{"compound": "NiGaF5", "space_group": "Immm", "method": "HLE17", "maximum site-projected spin moment [μ_B]": 1.765}
{"compound": "FrCrS2", "space_group": "R-3m", "system": "spins tetrahedral", "method": "BLYP+U", "maximum site-projected spin moment [μ_B]": 3.306}